| crystal | symmetry | system | theory | remark | result | measured |
|---|---|---|---|---|---|---|
| L12 AlFe₃ | - | (111) surface, 8.3 Å thick | PBE | - | net magnetic moment μ 1.66 μB per atom | - |
| CoSb₃ (cobalt antimonide) | Im-3 | Ni_Co center, doped with 25% nickel | r2SCAN | doubtful: the moment doesn't fit the electron count, so bands are partly filled on this k-mesh | net spin magnetization integrated over the cell 0.750 μB; largest atomic spin magnetic moment 0.242 μB | - |
| Cu2InAlO4 | C2/m | - | PBEsol | - | bulk modulus K 153 GPa | - |
| CaB₆ (calcium boride) | Pm-3m | (110) surface, 11.7 Å thick | PBEsol | - | work function Φ 5.09 eV | CaB6 (Pm-3m): work function = 2.86 eV (Richardson constant 2.6 A/cm2K2) |
| Hf₂TiVO₈ (hafnium titanium vanadium oxide) | Pm | F_O center (site 3 of 8), 1 out of 16 | PBEsol | - | unit-cell parameter a 6.291 angstrom; cell length b 3.910 angstrom; unit-cell edge length c 9.000 angstrom; ⟨d_NN⟩ at the dopant site 1.952 angstrom; change in cell volume per atom 0.840 % | - |
| RuIrO₄ (ruthenium iridium oxide) | Cmmm | V_Ir⁰ center, 24-atom supercell at -1.5% (100) epitaxial strain ({110} in tetragonal indexing), pure-element chemical potentials | SevenNet-l3i5 (machine-learned potential) | - | formation enthalpy 2.38 eV | - |
| Mg₃ZnO₄ (magnesium zinc oxide) | Pm-3m | - | PBE+U | doubtful: it includes the strain energy of another functional's geometry | energy relative to the composition-weighted average of ZnO and MgO in their Fm-3m forms -3.288 meV/atom | - |
| C₂Si | P3m1 | (11-20) surface, 8.8 Å thick | LDA | doubtful: it includes the strain energy of another functional's geometry | surface energy σ 2.49 J/m² | - |
| ZrMoS4 | P-6m2 | Br substituting for S (next to 3 Mo), 1 in 16 | LAK | doubtful | DOS within ~0.4 eV of E_F 0.233 states/eV per atom | - |
| Pt2Mo-type VNi₂ | - | (001) surface, 7.5 Å thick | PBEsol | - | DOS within ~0.2 eV of E_F 1.416 states/eV per atom | - |
| Mn₂PAs | Pmc2₁ | (010) surface, 5.9 Å thick | PBEsol | - | DOS within ~0.2 eV of E_F 0.814 states/eV per atom; spin polarization near the Fermi level 8.02 %; largest atomic spin magnetic moment 2.642 μB | - |
| CaH4CdO4 | P2/m | sheet, 1 layer | HSE06@PBE | - | E_vac − E_CBM 1.46 eV | - |
| InSn | P63/mmc | (10-10) surface, 15.9 Å film | PBEsol | doubtful: it includes the strain energy of another functional's geometry | surface energy σ 0.51 J/m² | - |
| Pb₂Sn₄S₃Se₃ | Pm | Sn_Pb⁰ center (next to 4 S and 2 Se), 24-site supercell | HSE06@PBE | doubtful: the k-points may have missed a band edge, or a crossing of bands | theoretical E_LUMO − E_HOMO 0.000 eV | - |
| intermetallic Pb₃Sn | P6₃/mmc | (0001) surface, 5.6 Å thick | PBEsol | - | surface energy σ 0.30 J/m² | - |
| SnGeSeTe | R3m | - | PBEsol | - | theoretical widest DOS gap near the Fermi level E_F 0.211 eV; theoretical E_LUMO − E_HOMO 0.211 eV | - |